Calculations on the reaction Zr* + F* + H(Me2amd)(g) → Zr(Me2amd)* + HF(g) (Me2amd = N,N'-dimethylacetamidinate) at a top Zr atom (originally bonded to 6 F; already out on the surface, 6.4 Å from its lattice site) on fluorinated monoclinic ZrO₂(-111) surface at a F coverage of 18.0 nm⁻² (in a rebuilt form of the surface, 1.33 nm² cell) with HSE06-D3(BJ)//r2SCAN+rVV10 (remark: not checked against measurements; includes a rearrangement of the surface; the surface has many rebuilt forms, and lower ones may exist; the surface is metastable, as it has a lower form) yield a reaction energy of the ligand's uptake of -0.34 eV.